Computed values

| formula | symmetry | case | theory | remark | result |
|---|---|---|---|---|---|
| the aqueous cleavage of the Ge-Si bond of Ge(SiH3)2(OH)-SiH3 (a cluster model of SiGe) by water | - | 3 further explicit waters, in pure water, an alternative to the lowest path found, direct path with no adduct | r2SCAN-D4/SMD//B3LYP-D4 | this method missed its lab check; ωB97M-V's barriers for Ge and SiGe are far above those from measured etch rates | Gibbs energy barrier at 25 °C (largest rise from the reactants or any minimum reached first) 160.0 kJ/mol |
| isolated neutral He–Ca diatomic system | - | lowest-energy state found, zero impact parameter, as a function of c.m. collision energy | scalar-relativistic r2SCAN | not checked against measurements | distance of closest approach (at 1000 eV) 0.2021 Å; distance of closest approach (at 3000 eV) 0.1026 Å |
| NiAl(110) (clean surface) | - | C atom (in C4H10Ga; bonded to 2 H, C and Ga; one of 2 alike) of reacted GaEt3 (split into C4H10Ga (on Al and Ni) and C2H5 (on Al and Ni)), coverage = 1.08/nm2 | r2SCAN ΔSCF on r2SCAN+rVV10 geometries | its lab check passed, but had no case like this; other products may be lower | core-level C 1s binding energy (from the Fermi level, calibrated to one measured line) 283.35 eV |
| rutile SnO2 | P42/mnm | O-site N (N_O), charge +2, spin 1/2, about C1 symmetry, nucleus: O with 1 N at 1.40 Å and 3 Sn at 2.20 to 2.44 Å, 1.4 Å from the atom with the most spin | HSE06 | this charge is never the stable one | net p spin on the atom (in its PAW sphere) 0.072 electrons |